Ta4Pt2CoNiCu4Al4 (space group I-42m)
functional: BLYP
remark: doubtful: it includes the strain energy of another functional's geometry
ΔH_mix relative to Ta₂PtNiCu₂Al₂ (P4̄m2) and Ta₂PtCoCu₂Al₂ (P4̄m2): -1.734 meV per atom